ωB97M-V//r2SCAN+rVV10 gives the reaction [C2H3O2]* + AlMe2(OiPr) → Me* + [C2H3O2]AlMe(OiPr) (AlMe2(OiPr) = isopropoxodimethylaluminium) at a full inhibitor layer of acetic acid (bound by AcOH + OH* → C2H3O2* + H2O; 3.4 per nm²), less one molecule per cell, on amorphous SiO2 film surface with an areal OH density of 4.1/nm² (1.45 nm² supercell) (remark: not checked against measurements; one patch of a glass that a learned potential made; the slab has a lower form) an energy change of reaction from isolated reactants to adsorbed products of -1.99 eV and a reaction energy from the separated reactants to the separated products of -1.06 eV. r2SCAN+rVV10//rev-vdW-DF2 gives conversion of the ring species cyclo[CH2CH2CH2CH2CHCH]* to cyclo[CH2CH2CH2CHCHCH]* with release of H* onto Mo(321) (remark: not checked against measurements) a reaction energy at infinite separation of the adsorbed species of -0.84 eV.